DFT results

Formula, Functional, Remark, Valence offset (film less substrate) [eV], Conduction offset (film less substrate) [eV]
rhombohedral TiNb3O6(10-11)/cubic SiGe(110) interface, r2SCAN+rVV10 with HSE06 band edges, -, -0.945, -0.605
trigonal CaMg2N2(10-11)/tetragonal CdSiAs2(110) interface, r2SCAN+rVV10 with HSE06 band edges, -, -0.584, 1.27
orthorhombic SrZrO3(001)/tetragonal AlInP2(100) [zincblende (110)] interface, r2SCAN+rVV10 with HSE06 band edges, -, -2.98, 0.134
monoclinic NdNbO4(22-1)/orthorhombic La3TaO7(110) interface, r2SCAN+rVV10 with HSE06 band edges, 4f levels left out, -1.08, -0.825
Pnma LaYO3(001) on Fd-3m C(110), r2SCAN+rVV10 with HSE06 band edges, -, -2.04, -0.990
tetragonal CuGaSe2(103)/stannite-type Ag2ZnSnS4(103) interface, r2SCAN+rVV10 with HSE06 band edges, -, 0.511, 0.550
double perovskite Ca3WO6(001)/orthorhombic perovskite BaTiO3(100) interface, r2SCAN+rVV10 with HSE06 band edges, -, -0.429, 0.676
orthorhombic Sr2Ge(001)/PuBr3-type DyCl3(010) interface, r2SCAN+rVV10 with HSE06 band edges, 4f levels left out, 4.30, 0.302
orthorhombic MgGeN2(100)/tetragonal Li2CN2(101) interface, r2SCAN+rVV10 with HSE06 band edges, -, 1.20, 0.450
monoclinic GdNbO4(110)/monoclinic BiVO4(11-1) interface, r2SCAN+rVV10 with HSE06 band edges, 4f levels left out, -0.944, 1.10
Immm RbO(011) on Pn-3m SiC2N4(111), r2SCAN+rVV10 with HSE06 band edges, -, 1.75, -0.319
rock-salt NiO(100)/orthorhombic LaYO3(100) interface, r2SCAN+rVV10 with HSE06 band edges, -, 0.883, -0.845
P63mc GaN(10-10) on Fdd2 PdF4(010), r2SCAN+rVV10 with HSE06 band edges, -, 1.09, 1.33
P-3m1 ZrS2(0001) on Fd-3m C(111), r2SCAN+rVV10 with HSE06 band edges, -, -0.0774, -3.71
trigonal La2O3(0001)/TiO2(101) (I4_1/amd) interface, r2SCAN+rVV10 with HSE06 band edges, -, 0.586, 2.27
cubic GaSb(110)/orthorhombic CaTiO3(100) interface, r2SCAN+rVV10 with HSE06 band edges, -, 3.74, 0.428
"rhombohedral RbSmSe2(0001)/orthorhombic BaBr2(001) interface, fit 2", r2SCAN+rVV10 with HSE06 band edges, 4f levels left out, 2.56, -0.122
cubic InSb(110)/tetragonal Sr3SiO5(101) interface, r2SCAN+rVV10 with HSE06 band edges, -, 3.02, -2.50
rhombohedral KPrS2(10-14)/cubic BaSnO3(110) interface, r2SCAN+rVV10 with HSE06 band edges, 4f levels left out, 2.18, 2.67
tetragonal YPO4(100)/hexagonal GaS(0001) interface, r2SCAN+rVV10 with HSE06 band edges, -, -2.35, 3.24
P4/nmm SnO(001) on P21/c Sr2B2O5(001), r2SCAN+rVV10 with HSE06 band edges, -, 2.34, -3.59
F-43m CdTe(110) on I-42d CuInS2(110), r2SCAN+rVV10 with HSE06 band edges, -, -0.0888, 0.0142
orthorhombic SrBi2Ta2O9(100)/cubic BN(100) interface, r2SCAN+rVV10 with HSE06 band edges, -, -0.752, -2.81
I4/mmm Ba2ZrO4(110) on P3221 SiO2(10-10), r2SCAN+rVV10 with HSE06 band edges, -, 1.10, -2.15